Calculated properties

At the r2SCAN+rVV10 level, an m-ZrO₂ (001) slab in vacuum (P21/c, 6 cation layers) (dopants in the second cation layer: 1 Mg for Zr and 1 O vacancy in a bare 2×1 cell of 54 Å²) (remark: not checked against measurements) shows a mean effective coordination number of Mg of 4.8, a mean bond length of Mg of 2.009 Å, a mean Bader charge of Mg of 1.68 e, a shortest distance from Mg to O vacancy of 2.97 Å and a mean change in the bond vectors far from the dopants of 0.03 Å.